outward O diffusion at Cu(100), adsorbate density 5.1 O nm⁻² (3/cell), subsurface-to-surface path of the weakest-bound atom between its lowest-energy sites, initial depth up to 2.15 Å, remaining adsorbates on the surface by RPBE + harmonic transition-state theory on rescaled rev-vdW-DF2 geometries and vibrations (remark: not checked against measurements) => log₁₀[k(200 °C)/s⁻¹] 8.8, log₁₀[k(300 °C)/s⁻¹] 9.5, log₁₀[k(400 °C)/s⁻¹] 10.0
inward migration of chlorine at the Al/Sc-terminated (111) surface of Al3Sc, Cl coverage 1.1 nm⁻², inward, lowest-energy surface site → lowest-energy site at 2.15–4.3 Å depth by r2SCAN+rVV10 + harmonic transition-state theory on rescaled rev-vdW-DF2 geometries and vibrations (remark: not checked against measurements; the saddle leads to a state with a displaced host atom) => log₁₀[k(200 °C)/s⁻¹] -48.0, log₁₀[k(300 °C)/s⁻¹] -37.6, log₁₀[k(400 °C)/s⁻¹] -30.3
inward migration of atomic silicon at the (111) surface of rhodium, Si coverage 1.8 nm⁻², inward, lowest-energy surface site → lowest-energy site at 2.15–4.3 Å depth by rev-vdW-DF2 + harmonic transition-state theory (remark: not checked against measurements; the saddle leads to a state with a displaced host atom) => log₁₀[k(200 °C)/s⁻¹] -22.3, log₁₀[k(300 °C)/s⁻¹] -16.2, log₁₀[k(400 °C)/s⁻¹] -11.9
Zr2Al2O7 glass, reaction Zr-O + NH3 → Zr-NH2 + H-O of one molecule with one Zr-O bond, one reaction site selected for a low transition state, bond length 2.17 Å, 7 O on the attacked Zr, 1 Al and 2 Zr on the leaving O, angles to that bond at O of 99° and 138° by transition-state theory on r2SCAN+rVV10 (remark: not checked against measurements; a learned potential made the glass; the search is unsure in glasses with a metal; rough, as the saddle's unstable mode wasn't resolved; the attacked bond doesn't fully break; no tunnelling or back reaction) => log10(k/s⁻¹) at 400 °C, with the molecule already next to the bond 4.4, log10 of the reaction rate per bond in s⁻¹ at 400 °C, in equilibrium with the gas at 1 bar -3.3, log10(k/s⁻¹) at 900 °C, with the molecule already next to the bond 8.1, log10 of the reaction rate per bond in s⁻¹ at 900 °C, in equilibrium with the gas at 1 bar 0.2
inward diffusion of O at the Sc-terminated ScSi(010) surface, axes c < a < b, the most weakly bound atom of an adsorbed layer of 5.2 O atoms/nm² (3 per cell), with the others left on the surface, from its most stable site on the surface to that up to 2.15 Å deep by rev-vdW-DF2 + harmonic transition-state theory (remark: not checked against measurements) => log₁₀[k(200 °C)/s⁻¹] 3.1, log₁₀[k(300 °C)/s⁻¹] 4.9, log₁₀[k(400 °C)/s⁻¹] 6.1
Si28B6P4O75 model of BPSG with three B and two P for every 14 Si, reaction Si-O + CH3OH → Si-OCH3 + H-O of one molecule with one Si-O bond, at one 1.64 Å bond selected for low product energy, attacked Si coordinated by 4 O, leaving O by 1 P and 1 Si, Si–O–P angle 137° by transition-state theory on r2SCAN+rVV10 (remark: not checked against measurements; the glass is a bond-switching model; may be several orders of magnitude too high; no tunnelling or back reaction) => log10(k/s⁻¹) at 25 °C, with the molecule already next to the bond -9.9, log10 of the reaction rate per bond in s⁻¹ at 25 °C, in equilibrium with the gas at 1 bar -9.9